We ran HISS+SOC on MoLuO4Cl (001) (#2) (13.0 Å film) and found that its computed band gap is 4.28 eV. When Fe4Te3SeS4 (#8) is calculated with PET-OMat-S (machine-learned potential), the formation energy is -0.25 eV per atom. When the (110) surface of CoNi2B (Cmcm) (5.2 Å film) is calculated with PBEsol, the surface energy is 2.80 J/m². We ran r²SCAN+D3(BJ) on a Br atom occupying an I lattice site (5-fold site) in SnKFI2 (#11) (1 in 12) and found that its computed widest gap near the Fermi level is 2.985 eV and its computed gap between filled and empty levels is 2.985 eV. When an ultrathin sheet of NiPSe3 (nickel phosphorus triselenide) (#148) (1 layer) is calculated with HSE06+D3 (remark: not the ground state), the mean distance to the nearest neighbour is 2.266 Å, the height between the outermost atoms is 3.236 Å and the lattice constant a is 6.150 Å. We ran mBEEF on an Al atom occupying a Sb lattice site in Sn3Sc10Sb3 (#157) (1 in 9) (remark: doubtful: it includes the strain energy of another functional's geometry) and found that its substitution energy is 1.19 eV. When a neutral vacant Zn site in ZnHgSe2 (#31) (32-atom cell, from the pure elements) is calculated with LDA (remark: doubtful: it includes the strain energy of another functional's geometry), the formation energy is 2.92 eV. We ran r2SCAN on Zn2AgPt2 (100) (#127) (11.0 Å film) and found that its mean distance to the nearest neighbour is 2.594 Å, its distance between the film's outermost nuclei is 9.491 Å and its shortest distance between two atoms is 2.535 Å.